First-principles data

NH2/NH-terminated β-Si3N4(0001) (6.0 and 6.0 nm⁻², respectively), reaction B-N-H* + AlMe3 → B-N-AlMe2* + CH4 (next cycle's ligand exchange; following N-H* + BCl3 → N-BCl2* + HCl and then N-BCl2* + NH3 → N-BCl(NH2)* + HCl and then N-BCl(NH2)* + NH3 → N-B(NH2)2* + HCl; the grafted B is bonded to one NH of the surface), in-plane supercell area of 1.50 nm²
functional: HSE06-D3(BJ)//r²SCAN+rVV10
calculated thin-slab band gap with surface states for the starting surface: 4.17 eV
vacuum-referenced highest occupied level of the unreacted slab: -4.92 eV
vacuum-aligned lowest empty level of the slab before the surface reaction: -0.75 eV
calculated electronic gap of the thin slab model with its surface states in the TS structure: 4.36 eV
calculated thin-slab band gap including surface states after the reaction and removal of any gaseous product: 4.67 eV
top of the slab's occupied states referenced to vacuum after the step once any gaseous product has left: -5.66 eV

CH3 adsorbed on the (211) face of rhodium with an existing adlayer of 1.7 EtCp/nm², in-plane cell area 1.78 nm²
functional: rev-vdW-DF2
remark: this method missed its lab check on clean surfaces
adsorption energy E_ads (negative = bound): -2.39 eV

α-cristobalite SiO2(101) at a hydroxyl coverage of 4.9 nm⁻² (one OH per silanol Si), reaction In-O-H* + ZnEt2 → In-O-ZnEt* + C2H6 (next cycle's ligand exchange; following O-H* + InMe3 → O-InMe2* + CH4 and then O-InMe2* + H2O → O-InMe(OH)* + CH4 and then O-InMe(OH)* + H2O → O-In(OH)2* + CH4; the grafted In is bonded to one O and one OH of the surface), in-plane supercell area of 1.63 nm²
functional: RPBE//r²SCAN+rVV10
remark: not checked against measurements; the starting surface has a lower form
adsorption energy E_ads of the reactant (negative = exothermic): 0.23 eV

bare monoclinic ZrO2(-111), N atom (bonded to N and O) of intact adsorbed N2O, coverage 0.75 per nm²
functional: r²SCAN ΔSCF on r²SCAN+rVV10 geometries
remark: not checked against measurements; less sure, as electrons probably drifted into a level that the hole pulls down
core-level N 1s binding-energy shift (relative to N bonded to N and O in gaseous N2O): -1.34 eV
final-state (screening) part of the N 1s shift (relative to N bonded to N and O in gaseous N2O): -2.03 eV